## LuInS2 in R3m
r²SCAN0 results
calculated band gap: 2.2 eV

## Y2MoWO8 in C2
OFR2 results
remark: doubtful: it includes the strain energy of another functional's geometry
formation energy: -2.8 eV per atom